{"compound": "TaCl5 + AlH2 → TaCl4 + AlH2Cl reaction with all species adsorbed on Al-terminated Al3Ta(110)", "method": "optB88-vdW//rev-vdW-DF2", "remark": "the same calculation in rev-vdW-DF2 missed its lab check", "transition-state energy relative to the separately adsorbed reactants [eV]": 0.08}
{"compound": "elementary step CHCHCHCHCH* + O* → CHCHCCHCH* + OH* on Mo(110)", "method": "optB88-vdW//rev-vdW-DF2", "remark": "the same calculation in rev-vdW-DF2 missed its lab check", "transition-state energy relative to the separately adsorbed reactants [eV]": 1.50}
{"compound": "step Ru(CH3)* + H* ⟶ CH4* + Ru* on the Ru(0001) slab", "method": "rev-vdW-DF2", "remark": "this method missed its lab check; only an estimate, as no saddle converged", "transition-state energy relative to the separately adsorbed reactants [eV]": 0.83}
{"compound": "surface reaction HI* + Br* → HBr* + I* on the W(110) surface", "method": "rev-vdW-DF2", "remark": "this method missed its lab check", "transition-state energy relative to the separately adsorbed reactants [eV]": 0.20}